- Zr2BAs in Cmcm: DFT-LDA density of states N(E) averaged over approximately E_F ± 0.2 eV 0.397 states/eV per atom
- Sn5C4O in Immm, +3% biaxial strain in the (001) plane, other dimensions held: r2SCAN meta-GGA density of states N(E) averaged over approximately E_F ± 0.2 eV 0.156 states/eV per atom, average in-plane stress (σ_xx + σ_yy)/2 (tensile > 0) 9.651 GPa
- Cu4Co3Ta3 in P3m1: DFT-LDA density of states N(E) averaged over approximately E_F ± 0.2 eV 1.009 states/eV per atom, DOS spin polarization near E_F -41.03 %, max. atomic spin moment m_s 1.586 Bohr magnetons
- In2Pd2AgNi in P3m1, under biaxial strain of +2% in the (11-20) plane, other dimensions fixed: HSE06 hybrid DFT density of states N(E) averaged over approximately E_F ± 0.2 eV 0.339 states/eV per atom, E_strain 10.33 meV atom⁻¹, average in-plane stress (σ_xx + σ_yy)/2 (tensile > 0) 4.832 GPa
- SnInCu2Ag2Sc2 in P-4m2: r2SCAN+SOC density of states N(E) averaged over approximately E_F ± 0.2 eV 0.224 states/eV per atom
- Pt6CrP in P4/mmm: rSCAN density of states N(E) averaged over approximately E_F ± 0.2 eV 0.965 states/eV per atom, DOS spin polarization near E_F 35.68 %, max. atomic spin moment m_s 3.094 Bohr magnetons
- HfZr2TiN2 in Pm: DFT (PBEsol) density of states N(E) averaged over approximately E_F ± 0.2 eV 0.480 states/eV per atom
- Pd3Au2Ga2 in C2/m, -2% uniaxial strain along [001]: r2SCAN meta-GGA (remark: doubtful: the cells may differ in a second way, such as a distortion that only some of them made, so their differences needn't come from the stated change) density of states N(E) averaged over approximately E_F ± 0.2 eV 0.330 states/eV per atom, E_strain -4.042 meV atom⁻¹, uniaxial stress σ (positive in tension) -0.477 GPa
- Ni3Pd2CuSn2 in Pm: HSE06 hybrid DFT density of states N(E) averaged over approximately E_F ± 0.2 eV 0.369 states/eV per atom
- BaCaPd2Si2 in P4mm, on the lattice of BaCaNi2Si2: OFR2 density of states N(E) averaged over approximately E_F ± 0.2 eV 0.675 states/eV per atom
- MoMnPb2O6 in I4/m: DFT (PBEsol) density of states N(E) averaged over approximately E_F ± 0.2 eV 0.266 states/eV per atom
- PtMn3Fe2 in P-3m1, under biaxial strain of -1.2% in the (0001) plane: revTPSS density of states N(E) averaged over approximately E_F ± 0.2 eV 0.688 states/eV per atom, DOS spin polarization near E_F 77.65 %, max. atomic spin moment m_s 2.798 Bohr magnetons
- SnPt6Co in P4/mmm, under biaxial strain of +2% in the (001) plane: WC density of states N(E) averaged over approximately E_F ± 0.2 eV 1.122 states/eV per atom, DOS spin polarization near E_F -36.49 %, max. atomic spin moment m_s 2.208 Bohr magnetons
- Zn2Au2LaMg in C2/m: HSE06 hybrid DFT density of states N(E) averaged over approximately E_F ± 0.2 eV 0.503 states/eV per atom
- Ga4AgPd3Ca2 in P-4m2: DFT-LDA density of states N(E) averaged over approximately E_F ± 0.2 eV 0.520 states/eV per atom
- CrRh4 in I4/m, -2% biaxial strain in the (001) plane: DFT (PBEsol) density of states N(E) averaged over approximately E_F ± 0.2 eV 1.104 states/eV per atom, DOS spin polarization near E_F 11.49 %, max. atomic spin moment m_s 1.382 Bohr magnetons, E_strain 14.91 meV atom⁻¹, average in-plane stress (σ_xx + σ_yy)/2 (tensile > 0) -9.245 GPa